Cu1 H4 Na3 in #31 | r2SCAN shifted to the HSE06 gap | lowest photon energy with direct absorption coefficient α_dir ≥ 1 μm⁻¹: 3.61 eV | calculated onset–gap separation (E_onset − E_gap): 0.38 eV | lowest photon energy with direct absorption coefficient α_dir ≥ 10 μm⁻¹: 3.84 eV | direct contribution to the absorption coefficient at 589 nm: 0.00 per μm | ideal solar cell efficiency η (thickness L = 0.5 μm, direct absorption): 1.1 %
O4 Rb2 Rh1 in #12 | r2SCAN shifted to the HSE06 gap | refractive index extrapolated to infinite wavelength: 1.95 | ion-clamped dielectric constant: 3.80 | refractive index at 589 nm: 2.14 | long-wavelength birefringence: 0.067 | birefringence (λ = 589 nm): 0.150 | lowest photon energy with direct absorption coefficient α_dir ≥ 1 μm⁻¹: 1.67 eV
Mn3 Zn22 in #12 | r2SCAN meta-GGA | resistivity × MFP, worst axis: 33.8 ×10⁻¹⁶ Ω m² | degree of transport spin polarisation: 15 %
Ni4 Sc3 Sn2 in #164 | r2SCAN meta-GGA | volume per atom: 15.7 Å³ per atom